Simulation summary

With PBE, we obtain for orthorhombic Cs2NaSb (Cmcm, #63) a theoretical bandgap energy of 0.43 eV.